DFT results

[r²SCAN] InGaZnO4 with an amorphous structure, In atom (neighbours O at 2.07, 2.16, 2.18 and 2.31 Å; nearest metal Ga at 2.85 Å; 5.14 Å from the defect) with the most spin in its sphere at an O vacancy holding one H (charge 0; as H on metal; the missing O was bonded to 1 In, 1 Ga and 2 Zn; nearest metals Zn at 2.0 Å, Zn at 2.0 Å, Ga at 2.5 Å, In at 2.6 Å and Ga at 3.3 Å) (remark: a learned potential made the glass; this form is never the stable one in HSE06): integrated s spin density within the atom's PAW sphere = 0.102 electrons, atomic p spin population (PAW sphere) = 0.072 electrons, net spin of d character in the atom's projector augmented-wave sphere = 0.009 electrons